γ-CuTi-type AgZr | r²SCAN | Debye temperature from elastic wave velocities: 305.6 K